First-principles data

According to transition-state theory on HSE06-D3(BJ)//r²SCAN+rVV10, MoO2Cl2 adsorbed on a full inhibitor layer of butanethiol (bound by BuSH + F* → C4H9S* + HF; 4.2 per nm²) on non-crystalline HfO2 with an areal fluorine density of 6.7 atoms nm⁻² (1.19 nm² supercell, gas pressure 10 Pa) (remark: not checked against measurements; one patch of a glass that a learned potential made; the slab has a lower form; with estimated vibrations) has a log10 of the fractional coverage of physisorbed or chemisorbed intact molecules in equilibrium with the gas at 400 °C, not counting reactions of -5.5.